| formula | system | method | remark | result |
|---|---|---|---|---|
| Si(100)-(2×1), with one OH and one H on each dimer, and every OH on the same side of the row | surface Si atom (bonded to O and 2 Si, and to C of the adsorbate; 1.4 Å below the adsorbate-free surface's top heavy atom) beside reacted CO (inserted into a surface Si-Si bond), coverage 0.85 per nm² | r²SCAN ΔSCF on r²SCAN+rVV10 geometries | other products may be lower | Si 2p3/2 XPS binding energy referred to the vacuum level of the surface before adsorption and calibrated to a single measured peak 104.50 eV; Si 2p3/2 core-level shift with respect to the substrate line 0.93 eV; Si 2p3/2 CLS in the initial-state approximation, relative to the substrate peak 0.41 eV; final-state contribution to the Si 2p3/2 core-level shift relative to the substrate peak 0.52 eV |
| dried amorphous SiO2, with strained, exposed Si and 1.4 free OH per nm² | surface Si atom (bonded to 3 O, and to F of the adsorbate; 0.9 Å below the adsorbate-free surface's top heavy atom) beside reacted NF3 (split into FNO (with O from the slab, with no bond to the surface) and 2 × F (on Si)), coverage 0.69 per nm² | HSE06 ΔSCF on r²SCAN+rVV10 geometries | its lab check passed, but had no case like this; one small patch, and a learned potential made the glass; the surface is metastable, as it has a lower form; other products may be lower | Si 2p3/2 XPS binding energy referred to the vacuum level of the surface before adsorption and calibrated to a single measured peak 109.22 eV; Si 2p3/2 core-level shift with respect to the substrate line 0.37 eV |